First-principles data

formula  space group  system  method  remark  result
Co4PtNiAl2  C2/m  Zn substituting for Al, 1 in 8  DFT (PBEsol)  -  substitution energy 1.06 eV
Y2RbCsSe4  #187  (11-20) facet, film thickness 8.4 Å  HSE06 hybrid DFT  -  surface energy γ 0.47 J/m2
Mn2GeI6  P-31m  sheet, 1 layer  r2SCAN+rVV10  not the ground state  cleaving energy 0.21 J/m2
HgCdS2  #122  In_Cd defect, 1 in every 8 substituted  PET-OMat-S (machine-learned potential)  -  substitution energy -0.02 eV
Ca2RhF8  C2/m  (100) surface, 9.0 Å film  r2SCAN meta-GGA  -  valence band maximum below the vacuum level 5.94 eV
Nb4O5  P42/nmc  Ru substituting for Nb, 1 in 16  DFT (PBEsol)  -  substitution energy 3.54 eV
AgAu2PdBa6  #146  neutral Ag_Au defect (next to 6 Ba and 1 Pd), supercell size: 30 atoms, reference: pure elements  DFT (PBEsol)  -  formation enthalpy 1.04 eV
AuNb8  #139  (100) facet, film thickness 14.5 Å  r2SCAN+SOC  -  work function 3.78 eV
Sc5SiS5  #12  (100) facet, film thickness 16.5 Å  DFT (PBEsol)  -  surface energy γ 1.61 J/m2
IrSc2Mg  #225  -  BLYP  doubtful: it includes the strain energy of another functional's geometry  formation energy -0.67 eV atom⁻¹
ZnCuSrGe2  #129  -  DFT (PBEsol)  -  bulk modulus B 71 GPa
Pd2Ca3  #148  neutral v_Ca defect (4-fold site), 30-site supercell, μ_Ca at the Ca-rich limit  PET-OMat-S (machine-learned potential)  -  formation enthalpy 2.02 eV
AlCu2Ba  #59  (010) facet, film thickness 6.9 Å  DFT (PBEsol)  -  work function 3.54 eV
Mg2Pt  I4/mcm  (101) surface, 14.7 Å film  rMS-RPBEl  doubtful  density of states N(E) averaged over approximately EF ± 0.2 eV 0.360 states/eV per atom
BaBF5  Pmn21  (100) surface, 7.4 Å film  r2SCAN meta-GGA  -  surface energy γ 0.45 J/m2
In2Si2P3Br3  -  Cd substituting for In in a sheet, 16.7% Cd  r2SCAN meta-GGA  -  out-of-plane distance between the outermost atoms 4.103 angstrom; average distance from the impurity site to the 3 nearest atoms 2.497 angstrom; per-atom area change ΔA/A0 -0.349 %